DFT results

[r2SCAN on HSE06 geometries] monoclinic HfO2 in P21/c, interstitial Li, charge 0, spin 1/2, about C1 symmetry, nucleus: Hf with 7 O at 2.07 to 2.25 Å, 3.22 Å from the atom with the most spin (remark: hardly checked against measurements for such a metal; this charge is never the stable one; the orbital term is left out, and may be large; the isotropic part lacks core polarization): A_iso(¹⁷⁷Hf) = -24.1 MHz, ¹⁷⁷Hf anisotropic hyperfine parameter b (A∥ = a + 2b) = 4.89 MHz
[scalar-relativistic MP2] free pair of neutral helium and osmium atoms, lowest-energy state found, with respect to the isolated atoms (remark: not checked against measurements; lacks spin-orbit coupling, which matters here): interatomic potential energy U(r) at r = 1.2 Å = 6.356 eV, interatomic potential energy U(r) at r = 1.3 Å = 4.119 eV, interatomic potential energy U(r) at r = 1.4 Å = 2.914 eV, interatomic potential energy U(r) at r = 1.5 Å = 2.286 eV, interatomic potential energy U(r) at r = 1.6 Å = 1.958 eV, interatomic potential energy U(r) at r = 1.8 Å = 1.210 eV
[PBEsol ΔSCF on r2SCAN+rVV10 geometries] bare Ru(0001), surface Ru atom (bonded to 9 Ru, and to N of the adsorbate; 0.1 Å above the adsorbate-free surface's top heavy atom) beside intact adsorbed HNMe2, coverage 0.99 per nm² (remark: its lab check passed, but had no case like this): Ru 3d5/2 XPS peak position on a Fermi-referenced binding-energy scale calibrated with one measured line = 279.86 eV, Ru 3d5/2 binding energy shift relative to the substrate peak = -0.14 eV
[r2SCAN+rVV10//rev-vdW-DF2] decomposition of adsorbed BC to B and C adatoms on the Ir(111) facet (remark: the same calculation in rev-vdW-DF2 missed its lab check): ETS − EIS, with the adsorbed reactant as initial state = 0.95 eV
[HSE06 on r2SCAN geometries] amorphous InGaZnO4 of low density (5.24 g/cm³), O atom (bonded to 1 In and 2 Ga; 3.10 Å from the defect) at interstitial H (charge +1; as a hydroxyl; nearest metals Ga at 2.4 Å, Ga at 2.5 Å, Ga at 2.5 Å, Ga at 2.6 Å and Zn at 2.8 Å) (remark: such values missed their lab check; a learned potential made the glass; the sign means little, as η is near 1): ¹⁷O QCC (C_Q) = 4.64 MHz
[transition-state theory on HSE06-D3(BJ)//r2SCAN+rVV10] amorphous SiO2 with 4.1 OH per nm², reaction O-H* + GaCl3 → O-GaCl2* + HCl, 1.45 nm² cell, gas at 10 Pa (remark: r2SCAN+rVV10 missed its lab check on sticking probabilities; one patch of a glass that a learned potential made; the adsorbed and transition states count from slightly different forms of the surface; the reference surface relaxed to a lower form; the slab has a lower form): log10(r_net / s⁻¹) per site at 150 °C, competing reactions neglected = 2.4, log10(r_net / s⁻¹) per site at 250 °C, competing reactions neglected = 3.6, log10(r_net / s⁻¹) per site at 350 °C, competing reactions neglected = 3.1, log10(r_net / s⁻¹) per site at 450 °C, competing reactions neglected = 2.6
[LC-ωPBE-D3(BJ)/SMD//B3LYP-D4] the aqueous cleavage of the Zr-O bond of Zr(OH)3-OZr(OH)3 (a cluster model of ZrO2) by HF with H3O⁺, 3 further explicit waters, etchant at 1 mol/L, its parts already together, a path on which the metal first binds the new group (remark: this method missed its lab check; the metal has fewer neighbors than in many solids, so may react far more easily than its film; the metal may hold too few waters; ωB97M-V's barriers on metals are below measured ones; forms with a further bridge, which can be much lower, were left out): free energy of activation ΔG_act (25 °C, max. rise from reactants or any prior minimum) = 49.4 kJ mol⁻¹, log10 of the Eyring rate constant per bond (s⁻¹) at 25 °C and 1 M preassociated etchant = 4.1
[harmonic transition-state theory on optB88-vdW//rev-vdW-DF2] surface reaction SiCl2SiCl3(a) → SiCl3(a) + SiCl2(a) on (Sc,Si)-terminated ScSi(010) in the c < a < b axis convention (remark: the same calculation in rev-vdW-DF2 missed its lab check on barriers; the program warned about an electronic state; only an estimate, as no saddle converged; further bonds break past the saddle): log₁₀(k_−1/s⁻¹), reverse step, per site with θ = 1 for each reacting adsorbate, T = 300 °C = 0.1
[r2SCAN] cubic boron monophosphide, substitutional Cr on the B site, uncharged, 3 unpaired e⁻ (remark: rough, as its electronic state depends on the k-points): off-centre shift of chromium relative to the lattice site = 0.16 Å
[HSE06] ferroelectric lithium metatantalate in R3c, substitutional P on the O site: shortest P–Li separation, defect charge -1 = 2.22 Å, Δr(P) from the lattice site, q = -1 = 0.48 Å
[r2SCAN+rVV10] hydroxylated rutile SnO2(110), with 4.7 terminal OH and 4.7 bridging OH per nm², after replacing 4.7 OH per nm² by F, 1.29 nm² surface cell (remark: sensitive to the slab's thickness): mean Bader charge before modification of surface Sn bonded to 1 F of the added atoms = 2.60 e, mean QTAIM (Bader) atomic charge of surface Sn in the modified surface, 1 added F attached = 2.65 e, mean d(Sn–O) of intact back bonds, pre-modification, surface Sn receiving 1 added F = 2.078 Å, mean d(Sn–O) of intact back bonds, post-modification, surface Sn with 1 added F = 2.075 Å
[RPBE//rev-vdW-DF2] MoO2(HBr)NBr adsorbate on the mixed molybdenum/nitrogen termination of beta-Mo2N(001) (remark: the same calculation in rev-vdW-DF2 missed its lab check): energy of formation from Mo(s), HBr(g), NH3(g), H2O(g) and H2(g) = -2.43 eV